Computed values

Calculations on the (110) surface of MgP2O6 (space group C2/c) with DFT-r2SCAN yield a γ_surf of 0.6 J m-2.
Calculations on tetragonal yttrium pyrogermanate (Y₂Ge₂O₇) (space group P4₃2₁2) with r2SCAN0 yield a magnetization M of 0.0 μB/atom.
Calculations on monoclinic LiTiV₃O₁₀ (space group Pm) (temperature: 300, grain: 50) with Boltzmann equation in PET-MAD, on a structure that the potential relaxed and DFT didn't yield a κC/(κP + κC) at 300 K (phonon BTE, ML potential) of 21.48 %, a Γ_4ph/Γ_total of heat-carrying modes (300 K, BTE, ML potential) of 16.6 %, a MFP below which phonons contribute 50% of κ_lat at 300 K (ML potential, BTE) of 4.9 nm, a lattice thermal conductivity κa at 300 K (Boltzmann transport, ML potential) of 2.05 W/m-K, a bb component of the lattice thermal conductivity tensor at 300 K (BTE with MLIP force constants) of 4.24 W/m-K and a MLIP-based BTE lattice thermal conductivity along c at 300 K of 1.28 W/m-K.
Calculations on hexagonal Mg₃SiO₅ (space group P6₃mc) with DFT-HSE06 yield a computed VBM–CBM gap of 3.6 eV.
With r2SCAN+rVV10, we obtain for AgSn2Te3 (space group Immm) a compression modulus of 54 GPa.
Calculations on trigonal Sr₂SCl₂ (space group P-3m1) (temperature: 300) with HSE06+D3 yield a lattice part of the thermal conductivity parallel to c at 300 K (Boltzmann transport theory, HSE06 hybrid DFT) of 1.85 W/m-K.
With G₀W₀@r2SCAN, we obtain for tetragonal BaNb₇O₉ (space group P4/mmm) a G0W0/r2SCAN relative band narrowing at EF of -2 %, an occupied bandwidth from G₀W₀ on top of r²SCAN of 9.17 eV and a Z(EF) from r2SCAN-based G0W0 of 0.681.
Calculations on rhombohedral Bi₃ScSe₆ (space group R-3) with DFT-HSE06 (remark: with a gap too narrow to bar tunnelling) yield a DIBL (n-type device) of 203 mV/V and an n-FET subthreshold swing of 91 mV per decade.